Calculated properties

Q: What does LDA give for a neutral Ge-site vacancy (site 2 of 7) in SnGe7Si4 (space group P3m1) (36-atom supercell, referenced to the pure elements) (remark: doubtful: it includes the strain energy of another functional's geometry)?
A: The formation energy is 1.4 eV.

Q: What does MACE-MPA-0 (machine-learned potential) give for a neutral Te interstitial in GeBi4Te7 (space group P-3m1) (36-atom supercell, referenced to the pure elements) (remark: doubtful: it includes the strain energy of another functional's geometry)?
A: The formation energy is 1.3 eV.

Q: What does r2SCAN give for a neutral C-site vacancy (next to 3 Hf and 3 Ta) in HfTaNbC3 (space group P3m1) (24-atom supercell, referenced to the pure elements)?
A: The formation energy is 1.5 eV.

Task: estimate the AM05 result for a neutral Ga-site vacancy in ordered Ti2Ga0.5Al0.5C (space group P-6m2) (32-atom supercell, referenced to the pure elements) (remark: doubtful: it includes the strain energy of another functional's geometry).
Answer: formation energy 3.0 eV

Q: What does MACE-MPA-0+D3(BJ) (machine-learned potential) give for a neutral S-site vacancy (next to 4 Cd) in Cd3Hg3S2Se4 (space group P3m1) (36-atom supercell, referenced to the pure elements)?
A: The formation energy is 2.8 eV.

Q: What does PBE+D3(BJ) give for a neutral Ta vacancy in TaMoS4 (space group P-6m2) (24-atom cell, from the pure elements)?
A: The formation energy is 5.6 eV.

Q: What does MACE-MPA-0 (machine-learned potential) give for a neutral Pb-on-Ba antisite in Ba2PbTiO6 (space group P4mm) (40-atom cell, from the pure elements)?
A: The formation energy is 3.7 eV.

Q: What does MACE-MPA-0 (machine-learned potential) give for a neutral Ge interstitial in Ge3Si (space group P3m1) (36-atom cell, Ge-rich)?
A: The formation energy is 2.4 eV.